1. Ga-As bond oxidation in an aqueous medium with H2O2 as the oxidizing agent (GaAs represented by a Ga(OH)2(H2O)-AsH2 cluster), 2 additional explicit water molecules, 1 M etchant, stepwise oxidation: r²SCAN-D4/SMD//B3LYP-D4 (remark: this method missed its lab check; the change with temperature is unreliable; B3LYP-D4 and ωB97M-V disagree, so the saddle may be misplaced; the metal has fewer neighbors than in many solids, so may react far more easily than its film; the metal may hold too few waters; ωB97M-V's barriers on metals are below measured ones) lg(k/s⁻¹) per bond from Eyring theory at 80 °C and c(etchant) = 1 mol/L 4.1